Calculated properties

Compound; Case; Theory; Remark; Result
amorphous ternary oxide containing indium and zinc in a mole ratio of 2 to 1; "O atom (bonded to 2 In and 2 Zn; 2.84 Å from the defect) at an O vacancy holding two H (charge 0; as two H on metals; the missing O was bonded to 1 In and 2 Zn; nearest metals Zn at 2.0 Å, In at 2.1 Å, Zn at 2.3 Å, In at 3.4 Å and In at 3.4 Å)"; LAK on r2SCAN geometries; "such values missed their lab check; a learned potential made the glass"; ¹⁷O C_Q -2.05 MHz
amorphous In-Ga-Zn oxide (In:Ga:Zn = 1:4:1); "O atom (of a hydroxyl; neighbours Ga at 1.84 Å (which has 4 O), Zn at 2.05 Å (4 O); H at 0.981 Å; 0.98 Å from the defect) at interstitial H (charge +1; as a hydroxyl; nearest metals Ga at 2.4 Å, Zn at 2.5 Å, Ga at 3.1 Å, Ga at 3.2 Å and Ga at 3.3 Å)"; HSE06 on r2SCAN geometries; "such values missed their lab check; a learned potential made the glass; includes a lasting rearrangement of the glass"; "¹⁷O C_Q 7.72 MHz; asymmetry ηQ of the quadrupole coupling tensor 0.64"
amorphous ternary oxide containing gallium and zinc in a mole ratio of 1 to 1; "O atom (bonded to 1 Ga and 3 Zn; to 1 Ga and 2 Zn without the defect; 3.10 Å from the defect) at interstitial H (charge -1; as H on metal; nearest metals Zn at 1.6 Å, Zn at 1.7 Å, Ga at 2.8 Å, Ga at 3.3 Å and Zn at 3.4 Å)"; r2SCAN; "such values missed their lab check; a learned potential made the glass; usually not the lowest form at this charge; includes a lasting rearrangement of the glass; the sign means little, as η is near 1"; "¹⁷O C_Q -2.39 MHz; asymmetry ηQ of the quadrupole coupling tensor 0.95"
amorphous In-Ga-Zn-O (In:Ga:Zn = 2:3:1); O atom (bonded to 1 In, 2 Ga and 1 Zn at 1.85 to 2.33 Å), undefected host, quenched structure no. 4; HSE06 on r2SCAN geometries; "such values missed their lab check; a learned potential made the glass"; ¹⁷O C_Q 2.70 MHz